Simulation summary

crystal & symmetry & case & functional & remark & work function Φ [eV] & expt. \\
\hline
TiIrAu(100) slab & C2/m & thickness t = 17.4 Å & optB88-vdW & - & 4.7 & - \\
HfTaC2(100) slab & P4/nmm & thickness t = 9.6 Å & HSE12s & - & 3.7 & - \\
Cu5In(100) slab & Cmmm & thickness t = 3.8 Å & EV93 & - & 3.7 & - \\
SrGe2As2 & - & neutral Ge vacancy in a sheet, 35-atom cell & DFT (PBEsol) & doubtful & 4.9 & - \\
TaPd2Zn & P4/mmm & (110) surface, 8.0 Å film & DFT (LDA) & - & 4.8 & - \\
AuCu2Zn & Pmmm & (110) surface, 13.1 Å film & r2SCAN+SOC & - & 4.9 & - \\
MgZr2Sn & I4/mmm & (100) surface, 8.6 Å film & MS1 & - & 3.7 & - \\
Sr2MgSn & Fm-3m & (110) surface, 14.2 Å film & DFT (r2SCAN) & - & 3.1 & - \\
MgTi2C(11-20) slab & R3m & thickness t = 4.6 Å & hybrid DFT (HSE06) & - & 3.3 & - \\
TiMo2 & - & film with its surfaces parallel to the (110) planes, approx. thickness 11 Å, Nb instead of the outermost Ti & DFT (PBEsol) & - & 4.6 & - \\
SrMg2Ag4(100) slab & I4/mmm & thickness t = 10.7 Å & r2SCAN+SOC & - & 3.9 & - \\
CaNi2P4 & Fddd & (100) surface, 6.4 Å film & HISS & - & 4.5 & - \\
ScZrGa4(010) slab & Imm2 & thickness t = 6.6 Å & rev-vdW-DF2 & - & 4.6 & - \\
Fe3Co2Pd & P4/mmm & (110) surface, 7.7 Å film & DFT (PBEsol) & - & 4.8 & - \\
Pt3Ag(11-20) slab & R-3m & thickness t = 4.1 Å & hybrid DFT (HSE06) & - & 4.9 & - \\
YAu4Zn3 & R-3m & (10-10) surface, 5.1 Å film & hybrid DFT (HSE06) & - & 4.1 & - \\
AuCoS2(10-10) slab & R-3m & thickness t = 3.8 Å & DFT (PBEsol) & doubtful & 5.5 & - \\
BaCu2In(10-10) slab & P63/mmc & thickness t = 11.7 Å & TASK & - & 2.0 & - \\
FePd2Zn(110) slab & P4/mmm & thickness t = 5.9 Å & WC & - & 4.4 & - \\
ordered Ba0.5Ca0.5(100) slab & P4/nmm & thickness t = 9.3 Å & r2SCAN+SOC & - & 2.5 & - \\
Nb2Au & P4/nmm & (100) surface, 5.0 Å film & hybrid DFT (HSE06) & - & 3.8 & - \\
Cu3Ge(10-10) slab & P63/mmc & thickness t = 13.6 Å & HSE12s & - & 4.6 & Cu3Ge (Pmmn): work function 4.47 eV (epitaxial film on sapphire, average value, Kelvin probe force microscopy) \\
Y6AuSe5(010) slab & C2/m & thickness t = 12.1 Å & vdW-DF-C09 & - & 2.7 & - \\
Sc2SbSe & P-6m2 & (11-20) surface, 9.8 Å film & DFT (PBEsol) & - & 3.9 & - \\